compound & symmetry & case & method & remark & result \\
\hline
trigonal Cd$_2$CaAs$_2$ & P$\bar{3}$m1, No. 164 & holes & HSE06 + spin-orbit coupling & - & peak thermoelectric power factor per relaxation time at 600 K for a thermopower magnitude of 100 μV/K or more 18 ×10¹⁰ W/(m K² s) \\
D024 Pt$_3$Ti & P6$_3$/mmc, No. 194 & holes & r²SCAN + spin-orbit coupling & The undoped crystal's own electrons and holes change the coefficient by 10 μV/K or more up to 10²¹ per cm³ at 300 K, up to 10²¹ at 600 K and up to 10²¹ at 900 K, and the second set's often at heavier doping and lower temperature too. Those values, of which some even have their sign reversed, hang on the overlap, and on giving electrons and holes the same relaxation time. HSE06 gives these bands no gap & (S²σ/τ)_max at T = 300 K 16 ×10¹⁰ W/(m K² s); (S²σ/τ)_max at T = 600 K 25 ×10¹⁰ W/(m K² s); (S²σ/τ)_max at T = 900 K 31 ×10¹⁰ W/(m K² s) \\
monoclinic Ba$_6$Ge$_2$NF & P2$_1$/c, No. 14 & conduction electrons & HSE06 + spin-orbit coupling & - & peak thermoelectric power factor per relaxation time at 300 K for a thermopower magnitude of 100 μV/K or more 3.2 ×10¹⁰ W/(m K² s); peak thermoelectric power factor per relaxation time at 600 K for a thermopower magnitude of 100 μV/K or more 14 ×10¹⁰ W/(m K² s) \\
trigonal slaked lime (Ca(OH)$_2$) & P$\bar{3}$m1, No. 164 & conduction electrons & HSE06 + spin-orbit coupling & - & (S²σ/τ)_max at T = 300 K 2.9 ×10¹⁰ W/(m K² s); (S²σ/τ)_max at T = 600 K 8.1 ×10¹⁰ W/(m K² s); (S²σ/τ)_max at T = 900 K 15 ×10¹⁰ W/(m K² s) \\
triclinic potassium tetraamidozincate (K$_2$Zn(NH$_2$)$_4$) & P$\bar{1}$, No. 2 & conduction electrons & r²SCAN + spin-orbit coupling & - & (S²σ/τ)_max at T = 300 K 2.8 ×10¹⁰ W/(m K² s); (S²σ/τ)_max at T = 600 K 7.6 ×10¹⁰ W/(m K² s); (S²σ/τ)_max at T = 900 K 14 ×10¹⁰ W/(m K² s) \\
triclinic ZrBa$_4$N$_4$ & P$\bar{1}$, No. 2 & holes & r²SCAN + spin-orbit coupling & The undoped crystal's own electrons and holes change the coefficient by 10 μV/K or more up to 10¹⁸ per cm³ at 900 K, and the second set's often at heavier doping and lower temperature too. Those values hang on the gap, and on giving electrons and holes the same relaxation time. r2SCAN usually makes a gap too narrow. HSE06 gives these bands a gap of 1.84 eV & (S²σ/τ)_max at T = 300 K 5.8 ×10¹⁰ W/(m K² s); (S²σ/τ)_max at T = 600 K 12 ×10¹⁰ W/(m K² s); (S²σ/τ)_max at T = 900 K 13 ×10¹⁰ W/(m K² s) \\
rhombohedral SnPbTe$_2$ & R$\bar{3}$m, No. 166 & holes & HSE06 + spin-orbit coupling & - & peak thermoelectric power factor per relaxation time at 300 K for a thermopower magnitude of 100 μV/K or more 36 ×10¹⁰ W/(m K² s) \\
orthorhombic Zr$_2$Ca$_3$O$_7$ & Cmcm, No. 63 & conduction electrons & HSE06 + spin-orbit coupling & - & (S²σ/τ)_max at T = 300 K 5.3 ×10¹⁰ W/(m K² s); (S²σ/τ)_max at T = 600 K 14 ×10¹⁰ W/(m K² s); (S²σ/τ)_max at T = 900 K 25 ×10¹⁰ W/(m K² s) \\
monoclinic thorium titanate (ThTi$_2$O$_6$) & C2/c, No. 15 & holes & HSE06 + spin-orbit coupling & - & (S²σ/τ)_max at T = 300 K 17 ×10¹⁰ W/(m K² s); (S²σ/τ)_max at T = 600 K 25 ×10¹⁰ W/(m K² s); (S²σ/τ)_max at T = 900 K 27 ×10¹⁰ W/(m K² s) \\
orthorhombic silica (SiO$_2$) & Cmc2$_1$, No. 36 & holes & r²SCAN + spin-orbit coupling & The holes are so heavy that they may hop rather than move in bands, which the calculation assumes & (S²σ/τ)_max at T = 300 K 5.1 ×10¹⁰ W/(m K² s); (S²σ/τ)_max at T = 600 K 6.4 ×10¹⁰ W/(m K² s); (S²σ/τ)_max at T = 900 K 7.1 ×10¹⁰ W/(m K² s) \\
3R-WSe2 & R3m & holes & r²SCAN + spin-orbit coupling & The undoped crystal's own electrons and holes change the coefficient by 10 μV/K or more up to 10¹⁸ per cm³ at 900 K, and the second set's often at heavier doping and lower temperature too. Those values hang on the gap, and on giving electrons and holes the same relaxation time. r2SCAN usually makes a gap too narrow. HSE06 gives these bands a gap of 1.36 eV & (S²σ/τ)_max at T = 300 K 9.2 ×10¹⁰ W/(m K² s); (S²σ/τ)_max at T = 600 K 24 ×10¹⁰ W/(m K² s); (S²σ/τ)_max at T = 900 K 39 ×10¹⁰ W/(m K² s) \\
AgBO2 & C2/c & electrons & HSE06 + spin-orbit coupling & - & (S²σ/τ)_max at T = 300 K 4.5 ×10¹⁰ W/(m K² s); (S²σ/τ)_max at T = 600 K 12 ×10¹⁰ W/(m K² s); (S²σ/τ)_max at T = 900 K 22 ×10¹⁰ W/(m K² s) \\
stannite-type ZnCu$_2$GeTe$_4$ & - & holes & HSE06 + spin-orbit coupling & - & (S²σ/τ)_max at T = 300 K 4.3 ×10¹⁰ W/(m K² s); (S²σ/τ)_max at T = 600 K 15 ×10¹⁰ W/(m K² s); (S²σ/τ)_max at T = 900 K 32 ×10¹⁰ W/(m K² s) \\
InBr3 & C2/m & holes & r²SCAN + spin-orbit coupling & - & (S²σ/τ)_max at T = 300 K 17 ×10¹⁰ W/(m K² s); (S²σ/τ)_max at T = 600 K 24 ×10¹⁰ W/(m K² s); (S²σ/τ)_max at T = 900 K 25 ×10¹⁰ W/(m K² s) \\
hexagonal SrP & P$\bar{6}$2m, No. 189 & conduction electrons & HSE06 + spin-orbit coupling & - & peak thermoelectric power factor per relaxation time at 300 K for a thermopower magnitude of 100 μV/K or more 4.7 ×10¹⁰ W/(m K² s); peak thermoelectric power factor per relaxation time at 600 K for a thermopower magnitude of 100 μV/K or more 27 ×10¹⁰ W/(m K² s) \\
brownmillerite-type In$_2$Sr$_2$O$_5$ & - & conduction electrons & HSE06 + spin-orbit coupling & - & (S²σ/τ)_max at T = 300 K 2.4 ×10¹⁰ W/(m K² s); (S²σ/τ)_max at T = 600 K 6.5 ×10¹⁰ W/(m K² s); (S²σ/τ)_max at T = 900 K 12 ×10¹⁰ W/(m K² s) \\